First-principles data

gaseous HfCl4(AsH3)⁺, doublet, cation of: (arsine)tetrachlorohafnium by ωB97X-D3(BJ) -> q_Hirshfeld(Hf) 0.67 e, Hirshfeld q_min(Cl) -0.09 e, maximum Cl partial atomic charge (Hirshfeld) -0.08 e, Hirshfeld charge on the arsine ligand 0.66 e, Hirshfeld spin density on Hf 0.02, minimum Hirshfeld spin population on any Cl atom 0.00